Calculated properties

We ran DFT-PBEsol on V4PdZn in P4/mmm, no. 123 and found that its density of states within about 0.2 eV of the Fermi level is 1.058 states/eV per atom.
When TiSiSb in P4/nmm, no. 129 is calculated with SCAN, the density of states within about 0.2 eV of the Fermi level is 0.434 states/eV per atom.
We ran DFT-HSE06 on HfSTe in P-6m2, no. 187 and found that its density of states within about 0.2 eV of the Fermi level is 0.241 states/eV per atom.
When Ti5WCu2 in I4/mmm is calculated with DFT-PBEsol, the density of states within about 0.2 eV of the Fermi level is 1.312 states/eV per atom.
When TaMo5 in Cmmm is calculated with r²SCAN+SOC, the density of states within about 0.2 eV of the Fermi level is 0.474 states/eV per atom.
We ran HISS on Mg2Sc6N in Fm-3m and found that its density of states within about 0.2 eV of the Fermi level is 0.576 states/eV per atom, its shear modulus (Hill average) is 49.74 GPa, its Young's modulus (Hill average) is 119.3 GPa, its elastic constant C11 is 107.7 GPa, its elastic constant C12 is 45.51 GPa and its elastic constant C44 is 68.18 GPa.
We ran DFT (LDA) on PbGeTe4 in I422, no. 97 (+1% equibiaxial strain in (001)) and found that its density of states within about 0.2 eV of the Fermi level is 0.224 states/eV per atom, its energy relative to the unstrained cell is 1.496 meV/atom and its mean in-plane stress, positive in tension is 0.859 GPa.
When W2GeP in P4mm, no. 99 is calculated with r²SCAN+rVV10, the density of states within about 0.2 eV of the Fermi level is 0.303 states/eV per atom and the mean Fermi velocity is 5.626 10⁵ m/s.
We ran DFT-PBEsol on La3Bi2Te in Immm, no. 71 and found that its density of states within about 0.2 eV of the Fermi level is 0.383 states/eV per atom, its shear modulus (Hill average) is 29.23 GPa, its Young's modulus (Hill average) is 74.67 GPa, its Poisson's ratio (Hill average) is 0.277, its longitudinal speed of sound in a polycrystal is 3.499 km/s and its transverse speed of sound in a polycrystal is 1.943 km/s.
When Ir3Al5 in P2/m, no. 10 is calculated with r²SCAN+SOC, the density of states within about 0.2 eV of the Fermi level is 0.270 states/eV per atom.
We ran DFT-HSE06 on LaAuSb2 in P4/nmm, no. 129 and found that its density of states within about 0.2 eV of the Fermi level is 0.194 states/eV per atom.
When Al2Ge in P63/mmc, no. 194 is calculated with DFT-r2SCAN, the density of states within about 0.2 eV of the Fermi level is 0.177 states/eV per atom.
We ran HSEsol+SOC on TaIrCu in Cmcm, no. 63 and found that its density of states within about 0.2 eV of the Fermi level is 0.277 states/eV per atom.
When Ga5Si in P-62m is calculated with AM05, the density of states within about 0.2 eV of the Fermi level is 0.412 states/eV per atom.
When PtLi3 in Pmmm is calculated with DFT-PBEsol, the density of states within about 0.2 eV of the Fermi level is 0.322 states/eV per atom, the mean Fermi velocity is 6.564 10⁵ m/s, the Drude plasma energy (mean over directions) is 5.321 eV and the resistivity times mean free path, ρλ (mean over directions) is 12.67 10⁻¹⁶ Ω m².
We ran OFR2 on HfSnSe4 in C2/m, no. 12 and found that its density of states within about 0.2 eV of the Fermi level is 0.218 states/eV per atom.
When V2MoCr in Fm-3m (+1.5% uniaxial strain along [110], other dimensions held) is calculated with DFT-HSE06, the density of states within about 0.2 eV of the Fermi level is 0.669 states/eV per atom and the mean Fermi velocity is 6.150 10⁵ m/s.
We ran DFT-PBEsol on Zn2Ge2Bi3As in C2, no. 5 (same cell size and shape as Zn2Sn2Bi3As) and found that its density of states within about 0.2 eV of the Fermi level is 0.118 states/eV per atom.
We ran AM05 on SrCuGe in I41md and found that its density of states within about 0.2 eV of the Fermi level is 0.473 states/eV per atom.
When Ti2NbMoN2 in Imm2, no. 44 is calculated with DFT-PBEsol, the density of states within about 0.2 eV of the Fermi level is 0.863 states/eV per atom, the shear modulus (Hill average) is 72.80 GPa, the Young's modulus (Hill average) is 194.0 GPa, the Drude plasma energy (mean over directions) is 2.967 eV, the resistivity times mean free path, ρλ (mean over directions) is 12.85 10⁻¹⁶ Ω m² and the Poisson's ratio (Hill average) is 0.333.
When Ni2Ge in Pmmn, no. 59 is calculated with DFT-HSE06, the density of states within about 0.2 eV of the Fermi level is 0.234 states/eV per atom.
We ran r²SCAN+SOC on V4Cu2CN in P-3m1, no. 164 and found that its density of states within about 0.2 eV of the Fermi level is 0.756 states/eV per atom.
We ran DFT-r2SCAN on MgTa2C in R-3m and found that its density of states within about 0.2 eV of the Fermi level is 0.371 states/eV per atom, its mean Fermi velocity is 3.200 10⁵ m/s, its Drude plasma energy (mean over directions) is 2.930 eV, its Drude plasma energy (in the basal plane) is 2.849 eV, its Drude plasma energy (along c) is 3.087 eV and its resistivity times mean free path, ρλ (mean over directions) is 27.81 10⁻¹⁶ Ω m².
We ran PBEsol+SOC on CoRuAg in I4mm, no. 107 and found that its density of states within about 0.2 eV of the Fermi level is 1.291 states/eV per atom, its largest spin moment on one atom is 0.847 μB and its largest orbital moment on one atom, in size is 0.024 μB.